Calculated properties

Compound	Method	Remark	Shortest adsorbate-to-substrate Al–Mo bond distance [angstrom]	Shortest adsorbate-to-substrate I–Mo bond distance [angstrom]	Internal Al-I bond length of the adsorbate [angstrom]
AlI2 adsorbed on Mo(321)	rev-vdW-DF2	a bond is so stretched that an adsorbate may be little more than its pieces; some starts fell apart, so it may be short-lived	2.59	2.81	2.52